We ran HSE06-D3(BJ)//r²SCAN+rVV10 on the etch step (*O)3SiF + H2O(g) → (*O)2SiF(OH) + *OH (H2O breaking the Si-O back bond; biaxially strained by -4%) on α-cristobalite SiO2(101) surface with 4.9 single silanols/nm² (cell area 1.50 nm²) and found that its calculated initial thin-slab band gap including surface states is 7.91 eV, its highest occupied level of the slab relative to the vacuum level before reaction is -9.23 eV, its E_LUMO (slab, before reaction, vs. vacuum) is -1.33 eV, its calculated E_gap (thin slab, incl. surface states, TS) is 7.81 eV and its calculated Eg of the thin slab with adsorbed products, surface states included is 8.02 eV. When an In atom (neighbours O at 2.05, 2.22, 2.24, 2.38 and 2.42 Å; H at 1.80 Å; nearest metal Zn at 2.86 Å; 1.8 Å from the defect) at interstitial H (charge -1; as H on metal; nearest metals In at 1.8 Å, Ga at 2.4 Å, Ga at 2.9 Å, In at 2.9 Å and Zn at 3.0 Å) in In-Ga-Zn oxide (amorphous, 3:2:1 metal atomic ratio) is calculated with LAK ΔSCF on r²SCAN geometries (remark: not checked against measurements; a learned potential made the glass; usually not the lowest form at this charge; without the cell's charged background, about 0.2 eV higher per unit of positive charge), the In 3d core-level binding energy shift relative to the In average in the defect-free film is 0.07 eV. We ran HSE06 on r²SCAN geometries on an O atom (bonded to 3 Ga at 1.83 to 2.00 Å) (the higher in coupling of 2 such) in amorphous Ga2O3 (defect-free, quenched sample 7) (remark: such values missed their lab check; a learned potential made the glass) and found that its C_Q(¹⁷O) is 5.20 MHz. When Bi on the Se site in α-As2Se3 (4e position, CN = 2 (As), average neighbour distance 2.45 Å) is calculated with G₀W₀@r²SCAN + r²SCAN+rVV10 relaxation energies (remark: spin-orbit coupling matters here, and is left out; not converged with the cell's size; not checked against measurements), the donor level (+1/0) above Ev is 0.68 eV and the acceptor ionization energy (0/-1) is 1.18 eV. We ran harmonic transition-state theory on r²SCAN+rVV10//rev-vdW-DF2 on HCHO* → HCO* + H* on Ru(0001) precovered with 2.9 CH2CHCH2/nm² (supercell area of 1.02 nm²) (remark: the same calculation in rev-vdW-DF2 missed its lab check on clean surfaces' barriers; any barrier to entering the layer is left out) and found that its log10 of the probability of reaction per impinging gas molecule at 300 °C, provided the layer does not block it is 0.0. We ran PBEsol ΔSCF on r²SCAN+rVV10 geometries on an N atom (bonded to 2 C and Hf; accepting an H bond from O; one of 4 alike) of intact adsorbed Hf(NEt2)4 on a-Al2O3 functionalized with OH at 7.2 groups/nm² (at a coverage of 0.45/nm²) (remark: not checked against measurements; one small patch, and a learned potential made the glass; the surface is metastable, as it has a lower form; at best metastable, as a reacted form is lower) and found that its N 1s XPS chemical shift relative to N bonded to 2 C and Hf in gaseous TDEAH, Hf(NEt2)4 is -0.81 eV. When (Ga, Ta) co-doped BaTiO3 perovskite (1 Ga and 1 Ta on Ti sites per 8 f.u.) (zero-stress geometry with Cm symmetry, lowest-energy atomic arrangement found, axes chosen so that apc ≤ bpc ≤ cpc) is calculated with PBEsol on r²SCAN+rVV10 geometries (remark: not checked against measurements), the average Born effective charge of O along the a axis is -3.01 e, the average O Born charge Z* parallel to b is -3.01 e and the average Born effective charge of O along the c axis is -2.89 e. We ran DD-PBE0 on HSE06 geometries on Ga on In's site next to interstitial F in bixbyite In2O3 (Ia-3) (charge 0, spin 1/2, on the In site with 6 O at a mean 2.18 Å, about C1 symmetry, nucleus: F with 2 In at 2.11 to 2.14 Å and 1 O at 2.34 Å, part of the defect, 2.34 Å from the atom with the most spin) and found that its Fermi contact hyperfine constant for ¹⁹F is 95.0 MHz, its ¹⁹F axial hyperfine parameter (A∥ − a_iso)/2 is 104 MHz and its integrated spin magnetization in the atom's Voronoi volume is 0.050 electrons. We ran HSE06 ΔSCF on an Al atom (bonded to 5 O at 1.85 to 1.91 Å; 2.4 Å from the defect's centre; 0.7 Å into the amorphous Al2O3 from the interface) at an O vacancy (charge +2; 0.4 Å into the amorphous Al2O3 from the interface) in a stack of amorphous Al2O3 on an amorphous In3GaZn2O8 substrate (remark: atoms' shifts narrowly missed their lab check; one small model of the interface; includes a wider rearrangement of the stack; the frozen core made Al's shifts 12% off in test molecules) and found that its Al 2p binding energy shift relative to the average inside the defect-free amorphous Al2O3 is 0.97 eV. When the band of the in-plane vibration of H bonded to three Ir (the lower in wavenumber of 2 such; one mode per cell) at the reacting site after the step Ru(EtCp)2 → C14H17Ru* + H* (Ru(EtCp)2 dissociates at a C-H bond of an ethyl's CH3) on bare Ir(111) (1.0 nm² cell) is calculated with PBEsol (remark: not checked against measurements; the product may have lower forms), the infrared intensity per cell for polarization perpendicular to the surface is 0.0 km/mol. We ran HSE06 on B on the Si site adjacent to a missing N atom in β-N4Si3 (3-fold Si-coordinated N site, mean distance 1.73 Å, total magnetic moment 0 μB for q = 0 and 1 μB for q = -1) (remark: one charge is never the lowest (negative U)) and found that its acceptor ionization energy (0/-1) is 4.83 eV and its acceptor level (0/-1) below Ec is 0.94 eV. We ran r2SCAN on an O atom (bonded to 1 Ga and 3 Zn; 3.01 Å from the defect) at an O vacancy holding two H (charge +2; as one H on metal and a hydroxyl; the missing O was bonded to 1 In, 1 Ga and 2 Zn; nearest metals Zn at 2.0 Å, Zn at 2.0 Å, In at 2.2 Å, Ga at 2.4 Å and Zn at 3.4 Å) in In-Ga-Zn oxide (amorphous, 1:1:2 metal atomic ratio) (remark: not checked against measurements; a learned potential made the glass; without the cell's charged background, about 0.2 eV higher per unit of positive charge; with the core hole its sign may differ) and found that its initial-state oxygen 1s core-electron binding energy minus its mean value in the film without defects is 0.60 eV and its O 1s BE shift (initial state only, same atom, defective minus pristine) is 0.20 eV. We ran r²SCAN on HSE06 geometries on Pd on the Mg site in MgO (charge 0, spin 1, about Oh symmetry) and found that its total magnesium spin population is 0.02 electrons, its total oxygen spin population is 0.67 electrons and its total palladium spin population is 1.31 electrons. When an ordered monolayer of the carboxylic acid C7HF5O2 (R-COOH → RCOO* + ½ H2, R = pentafluorophenyl) on bare Rh(111) substrate (1-molecule cell, 2.68 molecules/nm²) is calculated with rev-vdW-DF2 (remark: this kind of calculation missed its lab check; such changes were mostly too negative), the work function shift ΔΦ on coating is 0.08 eV. We ran HSE06 on As on the Si site adjacent to vanadium on the Si site in 4H-CSi (4H polytype, charge 0, spin 1, on the hexagonal site of Si and the quasi-cubic site of Si, about Cs symmetry, nucleus: C with 2 Si at 1.86 Å, 1 As at 1.89 Å and 1 V at 2.07 Å, 2.07 Å from the atom with the most spin) and found that its ¹³C hyperfine A-tensor eigenvalue closest to zero is -13.2 MHz, its ¹³C hyperfine tensor eigenvalue with the second-largest absolute value is -15.4 MHz, its ¹³C hyperfine tensor eigenvalue with the largest absolute value is -16.2 MHz and its core-polarization correction to the ¹³C Fermi-contact hyperfine coupling is 1.74 MHz. When GaN with dual cation substitution by Li (8.33%) and Hf (16.7%) in the layered-hexagonal (h-BN-type) phase, layers held planar (zero stress, one Ga36Hf8Li4N48 special quasirandom structure (SQS)) is calculated with PBEsol (remark: not checked against measurements), the unit-cell parameter a is 3.403 angstrom and the unit-cell edge c is 4.602 angstrom. We ran RPBE on atomic Si adsorbed on the Si/W-terminated surface of (103)-oriented C11b WSi2 (ideal, unreconstructed surface) (remark: not checked against measurements; this ideal face wouldn't be stable in equilibrium; may not be converged with the cell's size) and found that its effective formation energy at 300 °C relative to the stoichiometric bulk crystal is -0.39 eV. When the product complex of the gas-phase silylation Ni(dmap)2 + Si2H6 → Ni(SiH3)(dmap) + SiH3OCH(CH2N(CH3)2)(CH3) (singlet; dmap: 1-dimethylamino-2-propoxide) is calculated with PW6B95-D3(BJ)//ωB97X-D3(BJ) (ωB97X-V for some structures) (remark: not checked against measurements; spin-contaminated), the ΔH(298 K) relative to separated reactants is -55.4 kJ/mol. We ran HSE06-D3(BJ) on r²SCAN+rVV10 geometries on the 2D heterojunction of monolayer HfSe2 and polar α-In2Se3-structured monolayer Al2Se3 (1×1 stacked on 1×1, lattice mismatch accommodated by straining the polar layer, when its dipole moment, initially directed away from HfSe2, is reversed) (remark: not checked against measurements) and found that its energy change per unit area is 0.94 meV Å⁻² and its change in the electric potential rise from the lower to the upper vacuum region is 3.891 V. When a surface Ti atom (bonded to 5 N, and to O of the adsorbate; 0.2 Å above the adsorbate-free surface's top heavy atom) beside the adsorbed product of the step Ti(OiPr)4 → Ti(OiPr)3* + OiPr* on pristine TiN (100) facet (at a coverage of 0.86/nm²) is calculated with r²SCAN ΔSCF on r²SCAN+rVV10 geometries (remark: its lab check passed, but had no case like this; not fully relaxed in its magnetic state; its calibration, in a metal, may not carry over; the product may have lower forms), the Ti 2p3/2 binding energy (referenced to the Fermi level, calibrated to one measured line) is 454.94 eV. We ran r²SCAN+rVV10 on (Sc, Mo)-codoped t-HfO2 (P42/nmc) with dopants on 6.25% and 3.12% of cation sites, respectively (zero stress, one Hf29Sc2MoO64 special quasirandom structure (SQS)) and found that its ECN(Sc) is 6.4, its mean bond length around Sc is 2.157 angstrom, its ECN(Hf) is 6.6, its mean bond length around Hf is 2.136 angstrom, its ECN(Mo) is 4.0 and its mean bond length around Mo is 1.802 angstrom. We ran r²SCAN+rVV10 on the band of the antisymmetric C-H stretch of CH3 bonded to C (6 modes per cell) at the reacting site after the step N-H* + Hf(NEtMe)4 → N-Hf(NEtMe)3* + HNEtMe on Si(100)-(2×1) surface made up of H–Si–Si–NH2 dimers with all NH2 groups on one side of the row (1.2 nm² surface cell) (remark: the product may have lower forms) and found that its harmonic wave number of the lowest-energy mode in the band is 3067 cm^-1 and its maximum harmonic wavenumber among the band's modes is 3099 cm^-1. We ran LAK with a full core hole on r²SCAN geometries on an O atom (neighbours Ga at 1.79 Å (which has 4 O), Ga at 1.95 Å (5 O), Zn at 1.97 Å (4 O)) in In-Ga-Zn oxide (amorphous, 1:4:1 metal atomic ratio) (pristine, quenched model 6, 1 eV broadening, energies calibrated against the measured ZnO peak) (remark: such values missed their lab check; a learned potential made the glass) and found that its O K-edge absorption onset at a cross section of 0.25 Mb is 532.23 eV, its centre of gravity of the oxygen K-edge X-ray absorption spectrum over 528–548 eV is 538.85 eV, its energy of the 1st of 5 peaks in the oxygen K-edge X-ray absorption spectrum is 533.6 eV, its O K-edge absorption peak energy (2nd of 5 peaks) is 535.0 eV, its position of the 3rd of 5 oxygen K-edge X-ray absorption peaks is 537.1 eV and its oxygen K-edge absorption peak energy (4th of 5 peaks) is 539.4 eV. We ran harmonic transition-state theory on RPBE//rev-vdW-DF2 on the reaction Co(CH3CH(CH3)NCHCNCH(CH3)CH3)(iPr-dad)* → Co(iPr-dad)* + CH3CH(CH3)NCHCNCH(CH3)CH3* on Co/Si-terminated CoSi2(110) (iPr-dad: 1,4-diisopropyl-1,4-diazabutadiene) and found that its log10(kf/s⁻¹) at 200 °C is 0.9, its log10(kf/s⁻¹) at 300 °C is 2.9, its log10(kf/s⁻¹) at 400 °C is 4.4 and its log10 of the reverse rate coefficient in s⁻¹ per surface site at 300 °C, for unit coverages of the reacting species is -17.8.